* Ba2CuLa4O10Pt [No. 65]: r²SCAN+U computed band gap 1.71 eV
* zinc-blende CdSe [No. 216]: an optimally tuned hybrid with spin-orbit coupling computed band gap 1.81 eV; vs experimental value: band gap 1.7 eV (sphalerite, 300 K, direct)
* CaAl2O4 (calcium aluminum oxide) [No. 227]: HSE06 computed band gap 5.95 eV
* YAl3N4 (yttrium aluminum nitride) [No. 8]: DD-RSH-CAM with spin-orbit coupling computed band gap 4.24 eV
* Hf2La2O7 pyrochlore: DD-r²SCANH with spin-orbit coupling computed band gap 6.86 eV; vs experimental value: Hf2La2O7 (Fd-3m): band gap 5.6 eV (film, photoconductivity)
* Ba5O21Si8 [No. 15]: HSE06 computed band gap 6.30 eV
* Ca4Al6O12Te [I-43m]: DD-RSH-CAM with spin-orbit coupling computed band gap 5.52 eV
* AsSbTe3 [No. 12]: HSE06 computed band gap 0.84 eV
* AgAsGa2Se2 [No. 119]: HSE06 computed band gap 0.92 eV
* YNiSb (yttrium nickel antimonide) [No. 216]: HSE06 computed band gap 0.45 eV
* delafossite CuLaO2: HSE06+D3 computed band gap 3.92 eV
* O5SiSr3 [No. 186]: HSE06 computed band gap 4.20 eV
* AgMg2GaSe4 (silver magnesium gallium selenide) [No. 31]: r²SCAN+rVV10 computed band gap 2.07 eV
* CoNbO4 (cobalt niobium oxide) [No. 109]: r²SCAN+rVV10 computed band gap 1.36 eV
* orthorhombic Sr2Ge [Pnma]: HSE06 computed band gap 0.76 eV
* GaNaSeTe [No. 24]: G0W0 with spin-orbit coupling computed band gap 3.02 eV